DFT results

TiN (100), bare, reaction [C8H17S]* + Ru(EtCp)2 → EtCp* + [C8H17S]Ru(EtCp) (Ru(EtCp)2 = bis(ethylcyclopentadienyl)ruthenium) at a full inhibitor layer of 1-octanethiol (bound by OctSH → C8H17S* + ½ H2; 5.6 per nm²), 1.78 nm² cell by optB88-vdW//r²SCAN+rVV10 (remark: not checked against measurements; from a constrained structure, not a true saddle) -> transition-state energy (relative to the separated reactants) 12.77 eV
bare Rh(111), reaction Hf(NMe2)4 → C8H23HfN4* + H* (by C-H scission; Hf(NMe2)4 = tetrakis(dimethylamido)hafnium), 0.99 nm² cell by r²SCAN+rVV10 (remark: crowded by its periodic images; r2SCAN+rVV10's magnetism here may be an artefact) -> C-H distance at the transition state (a bond that the reaction breaks) 1.49 Å, lower bound on the transition state's imaginary frequency 903 cm-1, zero-point correction to the transition-state energy (relative to the separated reactants) -0.09 eV
dried amorphous SiO2, with strained, exposed Si and 1.4 free OH per nm², reaction Ru(EtCp)2 → RuC14H17* + H* (Ru(EtCp)2 = bis(ethylcyclopentadienyl)ruthenium) at a full inhibitor layer of aniline (bound by aniline → C6H6N* + H*; 1.4 per nm²), less one molecule per cell,, 1.45 nm² cell, gas at 10 Pa by transition-state theory on r²SCAN+rVV10 (remark: not checked against measurements; an unconfirmed saddle; crowded by its periodic images; one patch of a glass that a learned potential made; the slab has a lower form; with estimated vibrations) -> Arrhenius activation energy of the reaction from the adsorbed state (250 °C) 0.71 eV, log10 of the prefactor of the reaction from the adsorbed state in s⁻¹ (250 °C) 11.1, log10 of the rate constant of the reaction from the adsorbed state in s⁻¹ (250 °C) 4.2
bare (110) face of tungsten, reaction MoCl5 → MoCl4* + Cl* at a full inhibitor layer of phenylphosphonic acid (bound by PhPO3H2 → PC6H6O3* + ½ H2; 2.0 per nm²), 1.48 nm² cell, gas at 10 Pa by transition-state theory on rev-vdW-DF2//r²SCAN+rVV10 (remark: not checked against measurements; from a constrained structure, not a true saddle; the adsorbed precursor is ionized, so this holds only at about one per cell; with estimated vibrations) -> log10 of the rate constant of the reaction from the adsorbed state in s⁻¹ (400 °C) -8.3
bare WC(0001), ending in W, reaction Ru(dmbd)(CO)3 → Ru(dmbd)(CO)2* + CO* (Ru(dmbd)(CO)3 = tricarbonyl(2,3-dimethylbutadiene)ruthenium), 0.88 nm² cell, gas at 10 Pa by transition-state theory on r²SCAN+rVV10 (remark: this method missed its lab check on sticking probabilities; a lower path may exist; other bonds change too; the product can fall back, so it assumes a further step that takes 1 s) -> log10 of the net rate per site in s⁻¹, ignoring competing reactions (150 °C) -2.4, log10 of the net rate per site in s⁻¹, ignoring competing reactions (250 °C) -1.8, log10 of the net rate per site in s⁻¹, ignoring competing reactions (350 °C) -1.4, log10 of the net rate per site in s⁻¹, ignoring competing reactions (450 °C) -1.0
a-HfO2 slab with 6.7 surface OH per nm², reaction [C5H7O2]* + HfCl4 → Cl* + [C5H7O2]HfCl3* at a full inhibitor layer of acetylacetone (enol) (bound by Hacac + OH* → C5H7O2* + H2O; 3.3 per nm²), 1.19 nm² cell, gas at 10 Pa by transition-state theory on ωB97M-V//r²SCAN+rVV10 (remark: not checked against measurements; from a constrained structure, not a true saddle; in the adsorbed product the ligand only bridges to the surface; one patch of a glass that a learned potential made; the product can fall back, so it assumes a further step that takes 1 s; the top may be a constrained point on the way into the layer; with estimated vibrations) -> log10 of the net rate per site in s⁻¹, ignoring competing reactions (250 °C) 4.0, log10 of the net rate per site in s⁻¹, ignoring competing reactions (350 °C) 1.8
bare (0001) face of ruthenium, reaction Ru(EtCp)2 → C14H17Ru* + H* (by C-H scission; Ru(EtCp)2 = bis(ethylcyclopentadienyl)ruthenium) at a full inhibitor layer of benzoic acid (bound by PhCOOH → C7H5O2* + ½ H2; 1.9 per nm²), less one molecule per cell,, 1.57 nm² cell by r²SCAN+rVV10 (remark: an unconfirmed saddle; the inhibitors move aside, over an unknown barrier) -> reacting C-H distance at the transition state 1.43 Å, reacting H-Ru distance at the transition state 1.72 Å, reacting C-Ru distance at the transition state 2.09 Å
a-Al2O3 surface covered with fluorine at 7.2 atoms/nm², reaction Ru(PhEt)(Et-chd) → Ru(PhEt)* + Et-chd (Ru(PhEt)(Et-chd) = (1-ethyl-1,4-cyclohexadiene)(ethylbenzene)ruthenium), 1.11 nm² cell by r²SCAN+rVV10 (remark: crowded by its periodic images; one patch of a glass that a learned potential made; the saddle may be that of another motion; the slab has a lower form) -> Bader charge of the reacting O atom at the transition state -1.72 e, Bader charge of the reacting Ru atom at the transition state 0.19 e
Si(100)-(2×1), with one NH2 and one H on each dimer, and every NH2 on the same side of the row, MoCl5 adsorbed on a full inhibitor layer of butanethiol (bound by BuSH + NH2* → C4H9S* + NH3; 3.4 per nm²), 1.18 nm² cell, gas at 10 Pa by transition-state theory on optB88-vdW//r²SCAN+rVV10 (remark: not checked against measurements; with estimated vibrations) -> log10 of the equilibrium fractional coverage by the intact molecule, ignoring reactions (400 °C) -7.1
2×1 reconstruction of the Si0.5Ge0.5 (100) surface terminated with one hydrogen per dimerized atom, reaction Si-H* + MoCl5 → Si-MoCl4* + HCl, 1.22 nm² cell by rev-vdW-DF2//r²SCAN+rVV10 (remark: r2SCAN+rVV10 missed its lab check on barriers; one random arrangement of the alloy) -> activation barrier (from the adsorbed state) 0.72 eV, transition-state energy (relative to the separated reactants) -0.07 eV
amorphous Si3N4 with surface densities of 4.3 NH2 and 4.3 NH per nm², reaction N-H* + MoO2Cl2 → N-MoO2Cl* + HCl at a full inhibitor layer of octylphosphonic acid (bound by OctPO3H2 + NH2* → PC8H18O3* + NH3; 4.3 per nm²), 1.16 nm² cell by optB88-vdW//r²SCAN+rVV10 (remark: not checked against measurements; from a constrained structure, not a true saddle; its edge-sharing tetrahedra may be unusually reactive; one patch of a glass that a learned potential made; other bonds change too; the slab has a lower form; the true top may be higher) -> transition-state energy (relative to the separated reactants) 1.46 eV, activation barrier (from the adsorbed state) 1.94 eV
hydroxylated h-La2O3(0001) with 10.0 OH nm⁻², tetrakis(dimethylamido)hafnium adsorbed on a full inhibitor layer of butanethiol (bound by BuSH + OH* → C4H9S* + H2O; 5.8 per nm²), less one molecule per cell,, 1.20 nm² cell by r²SCAN+rVV10 (remark: not checked against measurements; the slab has a lower form; the surface has many forms, and lower ones may exist) -> molecular adsorption energy (negative if bound) -0.74 eV
bare (110) face of molybdenum, reaction Ru(EtCp)(dmpd) → Ru(dmpd)* + EtCp* (Ru(EtCp)(dmpd) = (2,4-dimethylpentadienyl)(ethylcyclopentadienyl)ruthenium), 1.12 nm² cell, gas at 10 Pa by transition-state theory on rev-vdW-DF2//r²SCAN+rVV10 (remark: this method missed its lab check on sticking probabilities; a higher saddle may lie on the way; crowded by its periodic images; the adsorbed molecule has a nearly broken bond; with estimated vibrations) -> log10 of the rate constant of the reaction from the adsorbed state in s⁻¹ (250 °C) -4.5
germanium (100) surface, 2×1 dimer reconstruction, with one hydrogen atom on each dimer atom, reaction aniline → NHPh* + H* (by N-H scission), 1.28 nm² cell, gas at 10 Pa by transition-state theory on r²SCAN+rVV10 (remark: this method missed its lab check on sticking probabilities) -> Arrhenius activation energy of the reaction from the adsorbed state (250 °C) 1.09 eV, log10 of the prefactor of the reaction from the adsorbed state in s⁻¹ (250 °C) 11.4, log10 of the rate constant of the reaction from the adsorbed state in s⁻¹ (250 °C) 0.9, log10 of the reverse rate constant in s⁻¹ (250 °C) 5.4, log10 of the forward rate per site in s⁻¹, ignoring the reverse reaction (250 °C) -8.1
bare (111) face of iridium, MoCl5 adsorbed on a full inhibitor layer of aniline (bound by aniline → aniline*; 1.3 per nm²), 1.59 nm² cell by transition-state theory on r²SCAN+rVV10 (remark: not checked against measurements; with estimated vibrations) -> Arrhenius activation energy of molecular desorption (400 °C) 4.36 eV, log10 of the prefactor of molecular desorption in s⁻¹ (400 °C) 19.1, log10 of the rate constant of molecular desorption in s⁻¹ (250 °C) -23.0, log10 of the rate constant of molecular desorption in s⁻¹ (400 °C) -13.6, log10 of the rate constant of molecular desorption in s⁻¹ (550 °C) -7.7
AlN(0001), with NH2 on three in four of the top Al atoms and NH3 on the rest, carrying the product of Mo(cht)(CO)3 → Mo(cht)(CO)2* + CO, reaction Mo(cht)(CO)2* + H2 → MoH(CO)2(cht·H)* (and then MoC9H10O2 leaves to the gas), 1.00 nm² cell by ωB97M-V//r²SCAN+rVV10 (remark: not checked against measurements; the polar slab has an unscreened field) -> activation barrier (from the adsorbed state) 1.80 eV, transition-state energy (relative to the separated reactants) 1.70 eV, reaction energy (from the separated reactants to the adsorbed products) 0.09 eV, reaction energy (from the separated reactants to the separated products) 0.80 eV, desorption energy of the gaseous product 0.71 eV